AlAgMg in Cmcm, no. 63
functional: r2SCAN
bulk modulus: 82 GPa